Calculated properties

ordered CdS0.5Te0.5 [P3m1] by PBEsol => bulk modulus B 48 GPa
Ba4PdPt3Te4 [C2] by SevenNet-l3i5 (machine-learned potential) => bulk modulus B 62 GPa
PdNi3Ge2 [P4mm] by PET-OMat-S (machine-learned potential) => bulk modulus B 162 GPa
Sn2Pb3GeTe6 [P1] by SevenNet-l3i5 (machine-learned potential) => bulk modulus B 34 GPa
WMoIrRu [Pmmm] by PET-OMat-S (machine-learned potential) => bulk modulus B 304 GPa
SrCaCdAsP [Cmc21] by PBEsol => bulk modulus B 50 GPa
LaH2I [P-3m1] by LDA => bulk modulus B 35 GPa
TiSi2C3 [P63mc] by PET-MAD-S 1.6 (machine-learned potential) => bulk modulus B 194 GPa
La2InCuSi2 [P-6m2] by HSE06 => bulk modulus B 76 GPa
Zr3VN4 [Pmm2] by PBEsol => bulk modulus B 271 GPa
BaSr2As2 [P-3m1] by N12 => bulk modulus B 30 GPa
IrRh2Pt [I4/mmm] by MACE-MPA-0 (machine-learned potential) => bulk modulus B 311 GPa
silver thiophosphate (Ag3PS4) [I-42m] by PET-OMAD-S (machine-learned potential) => bulk modulus B 64 GPa
Zr3TaN [Pm-3m] by SevenNet-0 (machine-learned potential) => bulk modulus B 147 GPa
ε-HfH2 [I4/mmm] by r2SCAN => bulk modulus B 157 GPa
TaTiW2 [Fm-3m] by optB88-vdW => bulk modulus B 221 GPa
Ag2TeI6 [R-3] by PET-OMat-S+D3(BJ) (machine-learned potential) => bulk modulus B 18 GPa
KIBr2 [R-3m] by AM05 => bulk modulus B 11 GPa
barium hexafluorogermanate (BaGeF6) [Fm-3m] by LDA => bulk modulus B 59 GPa
Ti3V3MoW2Co3 [Imm2] by SevenNet-0 (machine-learned potential) => bulk modulus B 210 GPa
Ba2Au3 [R-3m] by MACE-MPA-0 (machine-learned potential) => bulk modulus B 32 GPa
Zr3SiC [Pm-3m] by HSE06 => bulk modulus B 153 GPa
SrAuO2 [P4/mmm] by r2SCAN => bulk modulus B 111 GPa
Ti3TeSe [Cmcm] by HSE06+D3(BJ) => bulk modulus B 76 GPa
Zr2PdAg3In2 [P-4m2] by PBEsol => bulk modulus B 129 GPa
Nb2Zn [P4/nmm] by MACE-MPA-0 (machine-learned potential) => bulk modulus B 137 GPa
MgCdAl4O8 [F-43m] by PBEsol+D4 => bulk modulus B 193 GPa
Cd2Hg5Te7 [R3m] by MACE-MPA-0 (machine-learned potential) => bulk modulus B 36 GPa
Cu2CdSnSeSTe2 [Cm] by PBEsol => bulk modulus B 58 GPa
ScAgNiSn [F-43m] by PET-OMat-S (machine-learned potential) => bulk modulus B 105 GPa
CsLiCd3O4 [Cm] by PBEsol => bulk modulus B 74 GPa
Cr3MoRu2 [R-3m] by PBEsol => bulk modulus B 284 GPa